Computed values

crystal, space group, system, functional, result
stannite Ag2CdGeSe4, -, -, r2SCAN, ΔEf -0.4 eV/atom
YHf3N4, R-3m, -, r2SCAN, "current spin polarization P (majority minus minority) 0.00 %; lowest intraband plasma frequency over all polarization directions 6.49 eV; max. eigenvalue of the ωp tensor 7.11 eV; ρ0λ 10.1 10⁻¹⁶ Ω m²; resistivity × electron MFP, best axis 9.4 10⁻¹⁶ Ω m²; worst-axis ρλ product 11.8 10⁻¹⁶ Ω m²"
ScNi4P2, P4_2/mnm, -, r2SCAN, magnetization M 0.0 Bohr magnetons per atom
Ba4As3, I-43d, -, r2SCAN+rVV10, shear modulus μ 15 GPa; Young's modulus (Y) 40 GPa
LiAg3O4, Cmmm, (100) slab, r2SCAN, WF 4.8 eV
BeTe, F-43m, (110) slab, r2SCAN+rVV10, surface energy γ 0.6 J/m²
chalcopyrite BeSiAs2, I-42d, -, Boltzmann equation in r2SCAN+rVV10, "fraction of the phonon thermal conductivity carried by interband tunneling at 300 K (r2SCAN BTE) 0.34 %; ratio of κL in the most conductive direction to that in the least conductive at 300 K (Boltzmann transport, r²SCAN) 1.02; smallest principal value of the lattice thermal conductivity tensor at 300 K from the Boltzmann transport equation with r²SCAN 126.68 W/m·K; average phonon linewidth-to-frequency ratio at 300 K from the Boltzmann transport equation with r2SCAN 0.20 %; mean phonon thermal conductivity κph at 300 K calculated using r2SCAN with van der Waals corrections 127.6 W/m·K"
Na2MgGeO4, Pc, -, r2SCAN, ε_inf 2.59; lowest zone-centre optical mode frequency 110 cm^-1; highest zone-centre vibrational frequency including the LO shift 817 cm^-1; Pekar factor 1/ε∞ − 1/ε_0 0.20005